Mg<sub>2</sub>PdAl(0001) slab (space group P6<sub>3</sub>/mmc), film thickness 17.2 Å / hybrid DFT (HSE06) / density of states within about 0.2 eV of the Fermi level: 0.277 states/eV per atom
CaWO<sub>4</sub>(010) slab (space group P2/c), film thickness 5.8 Å / DFT (PBEsol) / electron affinity: 3.23 eV
Ag<sub>5</sub>Cu<sub>4</sub> (space group P31m) / PET-OMat-S (machine-learned potential) / shear modulus (Hill average): 24.12 GPa / Young's modulus (Hill average): 67.20 GPa / elastic constant C11: 146.7 GPa / elastic constant C12: 86.76 GPa / elastic constant C13: 78.77 GPa / elastic constant C33: 158.4 GPa
TaWSe<sub>4</sub> (space group P-6m2), substitutional Mo impurity at the W site (Mo<sub>W</sub>), 1/4 substitution / DFT (PBEsol) / density of states within about 0.4 eV of the Fermi level: 0.379 states/eV per atom
ordered Cu<sub>2</sub>Zn<sub>0.5</sub>Cd<sub>0.5</sub>GeS<sub>2</sub>Te<sub>2</sub> (space group P1) / hybrid DFT (HSE06) / onset of strong absorption (10 per μm): 1.786 eV / reflectance at 589 nm: 32.64 % / refractive index at 589 nm: 3.451 / extinction coefficient at 589 nm: 0.825 / refractive index at 193 nm: 2.122 / extinction coefficient at 193 nm: 1.891
InGa3As2Sb2 (space group P-4m2) / hybrid DFT (HSE06) / lattice constant a: 4.251 Å / lattice constant c: 12.05 Å / density: 5.471 g/cm³ / mean distance to the nearest neighbour: 2.575 Å / mean distance from As to its 4 nearest neighbours: 2.577 Å
NbNiGe(001) slab (space group I4/mmm), film thickness 12.9 Å / hybrid DFT (HSE06) / density of states within about 0.2 eV of the Fermi level: 0.487 states/eV per atom
MnPb<sub>2</sub> (space group I4/mcm) / DFT (PBEsol) (remark: not the ground state) / net magnetic moment: 1.06 μB per atom
V4O3F5 (space group Imm2), Zr substituting for V (next to 3 F and 3 O), 1 in 12 / DFT (r2SCAN) / substitution energy: -1.86 eV
ScZrRuGa (space group P4mm), neutral O interstitial, 32-atom cell, from the pure elements / DFT (PBEsol) / formation energy: -3.24 eV
Ag2Al2TeSe3 (space group Fmm2) / DFT (PBEsol) / mean electron effective mass: 0.10 electron masses
CoPSe (space group Pbca) / r²SCAN+rVV10 (remark: doubtful: it includes the strain energy of another functional's geometry) / formation energy: -0.52 eV per atom
Au<sub>3</sub>Ag(11-20) slab (space group P-6m2), film thickness 8.6 Å / DFT (PBEsol) / theoretical band gap: 0.00 eV
TaMoAs<sub>2</sub> (space group P-3m1) / DFT (r2SCAN) / volume: 16.7 Å³ per atom
ordered Fr<sub>4</sub>Hf<sub>0.5</sub>Zr<sub>0.5</sub>Te<sub>4</sub> (space group Amm2) / hybrid DFT (HSE06) / energy of mixing from Fr4HfTe4 and Fr4ZrTe4 in the I-42m structure: 0.056 meV/atom
HfSnO<sub>4</sub> (space group P2/c) / DFT (LDA) (remark: doubtful: it includes the strain energy of another functional's geometry) / formation energy: -2.99 eV per atom